| compound | symmetry | system | functional | remark | result |
|---|---|---|---|---|---|
| S | P2_1/c, monoclinic | at a pressure of 4 GPa | GLLB-SC | - | mh* (harmonic average over directions) 1.153 mₑ |
| monoclinic ZrO2 | P21/c | +2.25% shear strain between [100] and [010] | HLE17 | doubtful | mh* (harmonic average over directions) 2.479 mₑ |
| MgZnMo2N4 | P-3m1 | - | DFT (PBEsol) | - | mh* (harmonic average over directions) 0.658 mₑ; modulus of rigidity (Hill average) 126.9 GPa; isotropic Young's modulus in the Voigt–Reuss–Hill (VRH) scheme 327.9 GPa; elastic stiffness constant C11 531.3 GPa; elastic stiffness constant C12 162.3 GPa |
| Cu2F12Mg | P-4m2, tetragonal | at a pressure of 0.5 GPa | r2SCAN+D3(BJ) | - | mh* (harmonic average over directions) 1.890 mₑ |
| BaGe3Te4 | Pm, monoclinic | -0.75% isotropic strain within the (100) plane | TASK | - | mh* (harmonic average over directions) 0.373 mₑ |
| Kr | Fm-3m | - | DFT-LDA | doubtful | mh* (harmonic average over directions) 1.359 mₑ |
| AgAl2CuO4 | P-6m2, hexagonal | - | DFT-LDA | doubtful | mh* (harmonic average over directions) 7.518 mₑ |
| Al6SSe3Te2 | P3m1, trigonal | +1% isotropic strain within the (0001) plane | PBEsol+D3 | - | mh* (harmonic average over directions) 0.376 mₑ |